crystal; symmetry; system; method; result
NaAsS2(001) surface; C2/c, no. 15; 5.5 Å thick; rSCAN; electron affinity 3.96 eV
AuTi4AsN2; P-6m2, no. 187; -; DFT (r2SCAN); "lattice constant a 3.103 Å; lattice constant c 12.56 Å"